[r2SCAN+rVV10] otherwise clean Ge(001) surface in its 2×1 reconstruction under −1.5% in-plane strain, reaction SiH3* → SiH2* + H* (decomposition of an adsorbed fragment; the group's H moves to a surface Ge atom that is two bonds from its site, and its Si atom bonds to a surface Ge atom that is two bonds from its site) at the two atoms of one dimer (Ge-SiH3 and Ge-H), 2.48 nm² surface cell (remark: a state with two lone dangling bonds may have a lower, spin-polarized form): zero-point energy correction to the reaction energy = -0.01 eV
[r2SCAN+rVV10] H-terminated Si(110) (one H per surface Si atom), etch step (*Si)Si(OH)3 + H2O2(g) → *Si(OH) + Si(OH)4(g) (H2O2 breaking the last Si-Si back bond; once the site has reacted with 2 H2O), 1.25 nm² surface cell (remark: may include the relief of strain in an etched pit): zero-point contribution to ΔE_rxn from separated reactants to separated products = 0.02 eV